With HSE, we obtain for a Ge-for-Si substitution neighboring a C-for-Si substitution (Ge$_{Si}$–C$_{Si}$) in β-Si$_{3}$N$_{4}$ (P6$_{3}$/m) (charge -1, spin 1/2, about C1 symmetry, nucleus: C with 3 N at 1.43 to 1.45 Å, part of the defect and with the most spin) an isotropic ¹³C hyperfine coupling a of 161 MHz, an axial ¹³C hyperfine coupling b (A∥ = a + 2b) of 75.1 MHz, a net spin on the atom (in its Voronoi cell) of 0.616 electrons, a net s spin on the atom (in its PAW sphere) of 0.036 electrons and a net p spin on the atom (in its PAW sphere) of 0.392 electrons.
Calculations on a Ga atom (bonded to 4 O; 3.86 Å from the defect) at an O vacancy with one H 2.3 Å away (charge -1; as H on metal; the missing O was bonded to 2 In and 2 Ga; the metals nearest to the vacant site are In at 1.8 Å, Ga at 2.2 Å, In at 2.4 Å, Ga at 2.4 Å and In at 2.8 Å) in amorphous 3:2:1 indium-gallium-zinc oxide with r²SCAN (remark: not checked against measurements; a learned potential made the glass; metals trap two of the electrons, and in HSE06 such forms are almost never as stable as charge +1; without the cell's charged background, about 0.2 eV higher per unit of positive charge; with the core hole its sign may differ) yield an initial-state Ga 1s binding-energy shift (relative to its element's mean in the defect-free film) of 0.47 eV and an initial-state Ga 1s binding-energy shift (relative to the same atom without the defect) of 0.18 eV.
With rev-vdW-DF2, we obtain for SiH3SiH2 adsorbed on Ru/Si-terminated CsCl-type RuSi(110) precovered with 14.4 Si per nm² (0.97 nm² cell) (remark: this method missed its lab check on clean surfaces; the surface itself rearranges) a formation energy (against SiH4(g) and H2(g)) of -0.48 eV.
Calculations on the reaction Si2Cl6(g) → SiCl3* + SiCl3* (dissociative adsorption) at the two atoms of one dimer (bare Ge and bare Ge) on otherwise hydrogen-covered germanium (001)-(2×1) surface (slab model with a 2.56 nm² lateral cell) with HSE06-D3(BJ)//r2SCAN+rVV10 with a ωB97M-V cluster correction (remark: r2SCAN+rVV10 missed its lab check on barriers; a higher saddle may lie on the way; a lower path may exist; other bonds change too) yield an activation barrier (from an intermediate) of 2.14 eV, a transition-state energy (relative to the separated reactants) of 0.28 eV and a reverse barrier of 3.01 eV.
With r2SCAN+rVV10//rev-vdW-DF2, we obtain for the reaction Ru(Me-amd)(CO)* → Ru(CO)* + Me-amd* on Al/Ru-terminated RuAl(110) (Me-amd: N,N'-dimethylacetamidinate) (remark: the same calculation in rev-vdW-DF2 missed its lab check; the slab's lower magnetic state isn't used) an activation barrier from the adsorbed reactant of 0.71 eV.
Calculations on an In atom (bonded to 5 O; 2.83 Å from the defect) at an O vacancy (charge 0; the missing O was bonded to 4 In; nearest metals In at 1.9 Å, In at 2.3 Å, In at 2.6 Å, In at 2.6 Å and In at 2.8 Å) in amorphous 3:1:1 indium-gallium-zinc oxide with HSE06 on r2SCAN geometries (remark: such values missed their lab check, which had only other elements; a learned potential made the glass; it may ionize in a larger cell) yield a quadrupole coupling C_Q of ¹¹⁵In of -251 MHz.
With LAK on r2SCAN geometries, we obtain for an O atom (neighbours Ga at 1.89 Å (which has 3 O), Zn at 1.96 Å (4 O), Zn at 2.10 Å (4 O), In at 2.20 Å (5 O); H at 2.17 Å; 1.71 Å from the defect) at an O vacancy holding one H (charge 0; as H on metal; the missing O was bonded to 1 In, 2 Ga and 1 Zn; nearest metals Zn at 1.7 Å, Ga at 1.9 Å, Ga at 2.3 Å, In at 2.7 Å and Ga at 3.2 Å) in amorphous 1:3:6 indium-gallium-zinc oxide (remark: a learned potential made the glass; it may ionize in a larger cell; this form is never the stable one in HSE06) a net s spin on the atom (in its PAW sphere) of 0.009 electrons and a net p spin on the atom (in its PAW sphere) of 0.067 electrons.
Calculations on Ru substituting for Al at the Σ3 (112)[1$\bar{1}$0] symmetric tilt grain boundary of L1₂ Al$_{3}$Sc (segregant areal density 0.61 nm^-2) with PBEsol + Landauer transport (remark: the same calculation in r2SCAN missed its lab check on pure metals' clean boundaries; may not be converged) yield a specific resistance added to the clean boundary's of 0.21 fΩ m², a specific resistance of 1.95 fΩ m², a mean electron reflection probability of 52.4 % and a Landauer conductance per area of 0.2688 ×10¹⁵ S/m².
With ωB97M-V/SMD//B3LYP-D4 with no outer waters, we obtain for [V(SO$_{4}$)(H$_{2}$O)$_{5}$]⁺ dissolved in water (octahedral, triplet, ligand bound by 1 sulfuryl O; ligand, in any protonation state: sulfate) an intrinsic atomic orbital charge on V of 1.52 e, an intrinsic atomic orbital charge on the SO4 ligand of -1.42 e, a mean intrinsic atomic orbital charge per water ligand of 0.18 e, an intrinsic atomic orbital charge on the most positive H of 0.453 e and a spin population on V of 1.98.
With PBE0-D3(BJ)/SMD//B3LYP-D4, we obtain for OH⁻-induced Si–Si cleavage of SiF$_{3}$-Si(OH)$_{3}$ in water (cluster model for Si) (3 additional explicit water molecules, 1 M etchant, associative mechanism) (remark: this method missed its lab check; the change with temperature is unreliable) a log10 of the Eyring rate per bond in s⁻¹ (80 °C, 1 mol/L of etchant) of -0.8.
With GGA-PBEsol, we obtain for the band of the C-H stretch of CH3 bonded to two Rh (the lower in wavenumber of 2 such; one mode per cell) at the reacting site after the step AlMe3 → AlMe2* + Me* on bare Rh(111) (1.0 nm² cell) (remark: not checked against measurements; the product may have lower forms) an infrared intensity (per cell, field normal to the surface) of 0.3 km/mol.
Calculations on a P-for-N substitution neighboring a Be-for-Ga substitution (P$_{N}$–Be$_{Ga}$) in wurtzite GaN (P6$_{3}$mc) (charge state +1, C1 symmetry) with PBEsol at r2SCAN's lattice yield a mean distance from Be to 3 N neighbours (for the defect's Be) of 1.699 Å.